{"formula": "alpha-quartz silicon(IV) oxide", "case": "carbon substituting for silicon adjacent to germanium substituting for silicon (C_Si–Ge_Si), N↑ − N↓ equivalent to 1 μB at q = -1 and 0 μB at q = -2", "xc": "HISS", "remark": "one charge is never the lowest (negative U); the same atoms are lower as another defect; such values missed their lab check", "vertical optical transition energy for electron ionization at q = -2 [eV]": 3.76, "vertical luminescence energy for valence-band hole capture, initial defect charge -2 [eV]": 5.21}